First-principles data

* AsS3 in P6: vdW-DF-cx calculated band gap 0.7 eV
* cobalt(IV) oxide in Pa-3, double counting: following, kelvin: 600: PBEsol+DMFT at 600 K magnetic ions' share of the states at the poorer edge of the gap by DMFT, taken as 0 if there is no gap or a wide band sets it 54 %, mean lasting moment of the Co atoms by DMFT 2.9 μB
* AsCrTi in P-62m: DFT-r2SCAN largest atomic moment 2.55 μB, magnetisation 0.55 T, size of the spin polarisation at Fermi level 51 %, lead of parallel spins over the best other order 39 meV per magnetic atom
* CsGdTe3Zn in Cmcm: r2SCAN+rVV10 largest atomic moment 7.02 μB, magnetisation 0.00 T, lead of parallel spins over the best other order -2 meV per magnetic atom
* Co3Mn2NiSi2 in P4/nmm: DFT-r2SCAN largest atomic moment 3.34 μB, magnetisation 1.36 T, size of the spin polarisation at Fermi level 55 %, lead of parallel spins over the best other order 28 meV per magnetic atom
* LaMg2RuO6 in R-3: r2SCAN+rVV10 largest atomic moment 1.63 μB, magnetisation 0.00 T, lead of parallel spins over the best other order -26.6 meV per magnetic atom
* As2Li4Yb in R-3m: r2SCAN+rVV10 volume 17 Å³/atom
* Bi3Ir5Sb2Zr5 in Imm2: DFT-HSE06 calculated band gap 1.6 eV
* CuF6MnRb2 in I4/mmm: r2SCAN+U largest atomic moment 4.09 μB, magnetisation 0.32 T, lead of parallel spins over the best other order 1 meV per magnetic atom
* BiPaO4 in I41/amd: r2SCAN+rVV10 formation energy -2.9 eV/atom
* Ga2Pd3Pt3Si in P-62m: DFT-PBE volume 15 Å³/atom
* PbF2 in P4/nmm: DFT-HSE06 calculated band gap 5.2 eV; vs measured: PbF2 (phase not stated): band gap = 5.8 eV (300 K)
* RbVMoF6 in Pmmm: r2SCAN+U+rVV10 formation energy -2.9 eV/atom
* caesium tin iodide in C2/m: a learned potential, which relaxed it where DFT didn't volume, as a learned potential alone relaxes it 45.82 Å³ per atom, formation energy, as a learned potential alone relaxes it -1.014 eV per atom, energy above rivals, as a learned potential alone relaxes it 56 meV per atom
* CrO5S in P-1: r2SCAN+rVV10 volume 11 Å³/atom
* TiNi2 in I4/mmm: a learned potential, on a structure that the potential relaxed and DFT didn't volume by a learned potential, on a structure that it relaxed and DFT didn't 12.31 Å³ per atom, formation energy by a learned potential, on a structure that it relaxed and DFT didn't -0.352 eV per atom, energy above rivals by a learned potential, on a structure that it relaxed and DFT didn't 55 meV per atom
* cesium strontium trifluoride in Im-3: DFT-r2SCAN net magnetic moment 0.0 μB/atom
* EuI3Tl in Cmcm: r2SCAN+rVV10 (remark: the magnetic order is undecided) net magnetic moment 1.4 μB/atom
* double perovskite barium nickel tungstate: DFT-PBE net magnetic moment 0.0 μB/atom
* KLu2SbTe2 in P-3m1: DFT-HSE06 calculated band gap 0.8 eV
* N2NaU in R-3m: DFT-HSE06 calculated least direct gap 2.58 eV, density 8.01 g/cm³
* AgMnSbBr6 in P312: r2SCAN+U+rVV10 volume 29 Å³/atom
* YIrSi in P-6m2: DFT-r2SCAN net magnetic moment 0.0 μB/atom
* Cu3GaMg2O8 in R-3m: DFT-r2SCAN formation energy -1.6 eV/atom
* Rb2HgBeF6 in Fm-3m: PBE0 calculated band gap 5.4 eV
* O9Pa2Ra4 in P2_1/c, spin-restricted: DFT-r2SCAN density 8.65 g/cm³, cohesive energy 6.33 eV/atom
* SnSr2Te3 in Imm2: r2SCAN+rVV10 density 5.24 g/cm³, energy above competing phases 26 meV/atom, cohesive energy 3.91 eV/atom
* GaHfO6Ta in Cc: DFT-PBE density 7.34 g/cm³, energy above competing phases 39 meV/atom, cohesive energy 6.72 eV/atom
* InKS6Sn2 in C2/m: DFT-r2SCAN volume 28 Å³/atom
* Fe3O14Te3 in P1: r2SCAN+U volume 11 Å³/atom
* Fe2Mn3O9W in P6_3cm: DFT-r2SCAN lead of parallel spins over the best other order -150 meV per magnetic atom
* Br3CrI4Mn2 in R-3m, transition: Curie: PBE force theorem Curie-Weiss temperature by the force theorem 43 K